| Compound | Space group | Theory | Result | lab value |
|---|---|---|---|---|
| Lu₂RuZn | #225 | r²SCAN+rVV10 | formation energy from the elements -0.44 eV atom⁻¹ | - |
| Rb₂NiCl₆ | #225 | HSE06 | calculated minimum vertical gap between the valence and conduction bands 1.69 eV | - |
| SbBr₃ | #146 | r²SCAN+D3 | formation energy from the elements -0.65 eV atom⁻¹ | SbBr3 (phase not stated): formation enthalpy -59.9 kcal/mol (298 K) |
| Cr₃GeC | #63 | PBEsol | shear elastic modulus 113 GPa; Young's modulus (Y) 289 GPa | - |
| tetradymite-type Sb₂Te₂S | #166 | r²SCAN, of the electrons alone, at long wavelengths | optical refractive index 4.602; double refraction 1.706 | - |
| Na7CdPb | F222 | r²SCAN | ρ_calc 2.60 g cm⁻³; energy relative to competing phases 60 meV/atom; cohesive energy 1.35 eV atom⁻¹; DOS(EF) 0.42 per eV per atom | - |
| perovskite KMgF₃ | - | r²SCAN | ρ_calc 3.17 g cm⁻³; energy relative to competing phases -24 meV/atom; cohesive energy 4.62 eV atom⁻¹ | density 3.2 g/cm³ |
| NbON | #12 | r²SCAN | ε(0) 55.0 | - |